Computed values

amorphous SiO2 with a surface OH density of 4.1 nm⁻², C atom (in a molecule with no bond to the surface; bonded to 3 H and C; C-C 1.50 Å; one of 2 alike) of intact adsorbed (2,4-dimethylpentadienyl)(ethylcyclopentadienyl)ruthenium, coverage 0.69 per nm² by r2SCAN+rVV10 (remark: one small patch, and a learned potential made the glass; the surface is metastable, as it has a lower form) -> bond length C-H 1.09 Å, height above the adsorbate-free surface's top heavy atom 3.2 Å
Ru(0001)-(2×2) with 0.25 ML of O in hcp sites, C atom (bonded to 3 H and C; one of 3 alike) of intact adsorbed tBuNH2, coverage 0.99 per nm² by r2SCAN+rVV10 -> bond length C-H 1.09 Å, bond length C-C 1.52 Å, height above the adsorbate-free surface's top heavy atom 2.4 Å
clean p(2×2)-reconstructed Si0.5Ge0.5(100) surface with asymmetric dimers, C atom (in C2H5; bonded to 2 H and C, and to Si of the surface) of reacted AlEt3 (split into C4H10Al (on Ge) and C2H5 (on Si)), coverage 0.82 per nm² by r2SCAN+rVV10 (remark: one random arrangement of the alloy; other products may be lower) -> bond length C-H 1.10 Å, bond length C-C 1.53 Å, bond length C-Si (to the surface) 1.89 Å, height above the adsorbate-free surface's top heavy atom 1.4 Å
Si-terminated bare CoSi2(111) surface (outermost trilayer Si-Co-Si), C atom (bonded to 3 H and C; one of 4 alike) of intact adsorbed Hf(NEtMe)4, coverage 0.91 per nm² by r2SCAN+rVV10 -> bond length C-H 1.09 Å, bond length C-C 1.52 Å, height above the adsorbate-free surface's top heavy atom 4.0 Å
NH2/NH-terminated β-Si3N4(0001) with 6.0 NH2 nm⁻² and 6.0 NH nm⁻², C atom (in C3H9AlNO; bonded to H, O and 2 C) of the adsorbed product of the step N-AlMe(OiPr)* + NH3 → N-Al(NH2)(OiPr)* + CH4 (earlier: AlMe2(OiPr) monomer binds at N-H and loses Me as CH4), coverage 0.67 per nm² by r2SCAN+rVV10 (remark: the product may have lower forms) -> bond length C-H 1.10 Å, bond length C-O 1.43 Å, shortest bond length C-C 1.52 Å, longest bond length C-C 1.53 Å, height above the adsorbate-free surface's top heavy atom 2.1 Å
Si(100)-(2×1) with two F atoms per dimer, one at each end, C atom (bonded to H, N and C; one of 2 alike) of intact adsorbed pyridine, coverage 0.85 per nm² by r2SCAN+rVV10 (remark: at best metastable, as a reacted form is lower) -> bond length C-H 1.08 Å, bond length C-N 1.35 Å, bond length C-C 1.38 Å, height above the adsorbate-free surface's top heavy atom 1.3 Å
O(2×1)/Mo(110) with threefold-hollow adsorption at θ_O = 0.5, C atom (in C8H8O2Ru; bonded to H, 2 C and Ru; one of 2 alike) of reacted tricarbonyl(1,3-cyclohexadiene)ruthenium (split into C8H8O2Ru (on Mo and O) and CO (on Mo)), coverage 0.89 per nm² by r2SCAN+rVV10 (remark: other products may be lower) -> bond length C-H 1.08 Å, shortest bond length C-C 1.41 Å, longest bond length C-C 1.45 Å, bond length C-Ru 2.24 Å, height above the adsorbate-free surface's top heavy atom 3.2 Å
adsorbate-free Ir (111) facet, C atom (in C8H13Pt; bonded to H and 2 C, and to Ir of the surface; one of 2 alike) of the adsorbed product of the step Pt(MeCp)Me3 → Pt(MeCp)Me2* + Me*, coverage 0.98 per nm² by r2SCAN+rVV10 (remark: the product may have lower forms) -> bond length C-H 1.09 Å, shortest bond length C-C 1.47 Å, longest bond length C-C 1.51 Å, bond length C-Ir (to the surface) 2.14 Å, height above the adsorbate-free surface's top heavy atom 2.2 Å
gaseous 1,3-diisopropyltriazene (Htriaz), C atom (bonded to H, N and 2 C; C-N 1.47 Å, C-C 1.52 Å), isolated molecule by r2SCAN+rVV10 -> bond length C-H 1.10 Å
adsorbate-free Rh (111) facet, C atom (bonded to H and 2 C, and to Rh of the surface; C-C 1.44 to 1.46 Å, C-surface Rh 2.20 Å) of intact adsorbed Ru(EtCp)2, coverage 1.01 per nm² by r2SCAN+rVV10 (remark: partly dissociated, with a bond stretched by over 18%) -> bond length C-H 1.08 Å, height above the adsorbate-free surface's top heavy atom 2.4 Å
hydroxylated monoclinic ZrO2(-111), with 4.5 bridging OH per nm², C atom (in C12H33HfN4; bonded to 3 H and C; one of 4 alike) of reacted Hf(NEtMe)4 (turned into C12H33HfN4 (with H from the slab, on O and Zr)), coverage 0.75 per nm² by r2SCAN+rVV10 (remark: other products may be lower) -> bond length C-H 1.09 Å, bond length C-C 1.54 Å, height above the adsorbate-free surface's top heavy atom 1.2 Å
bare monoclinic HfO2(-111), C atom (bonded to 3 H and Si; one of 6 alike) of intact adsorbed SiMe3(NHSiMe3), coverage 0.76 per nm² by r2SCAN+rVV10 (remark: at best metastable, as a reacted form is lower) -> bond length C-H 1.09 Å, bond length C-Si 1.87 Å, height above the adsorbate-free surface's top heavy atom 3.5 Å